DFT results

RhIrMo2 (space group P4/mmm, #123), +1.6% biaxial strain in the (001) plane | MACE-MPA-0 (machine-learned potential) (remark: without LO-TO splitting) | highest-frequency Γ mode without LO–TO splitting 138 1/cm